Simulation summary

formula, space group, experiment, method, remark, result
Hg3Zn3S5Te, #156, -, PET-OMAD-S (machine-learned potential), -, lowest optical phonon at the zone centre (negative if imaginary) 20.58 cm⁻¹
AgAsSe2, #166, -, GGA-PBEsol, -, density of states within about 0.2 eV of the Fermi level 0.155 states/eV per atom; mean Fermi velocity 5.100 10⁵ m/s
zinc blende lead selenide, -, PbSe (Fm-3m): formation enthalpy = -102.9 kJ/mol (298 K), revPBE, doubtful: it includes the strain energy of another functional's geometry, formation energy -0.40 eV per atom
Ti2TaMoRu4, #123, -, PET-OMat-S (machine-learned potential), -, bulk modulus 221 GPa